Computed values

Formula  Space group  System  Theory  Remark  Result
rhombohedral Sn₃Zn₂Te₅  R3̄m, #166  at p = 4 GPa  MS-PBEl  -  density of states within about 0.2 eV of the Fermi level 0.207 states/eV per atom
orthorhombic CuAsTe₃  Cmc2₁, #36  -  r2SCAN  doubtful: so small a gap may close between the k-points  calculated band gap 0.10 eV
Ge2SnSiO8  Pmmm  +2% uniaxial strain along [001]  r2SCAN  -  volume 9.8 Å³/atom
orthorhombic InSeCl  Pmmn, #59  -  MACE-MPA-0+D3(BJ) (machine-learned potential)  -  volume 25.5 Å³/atom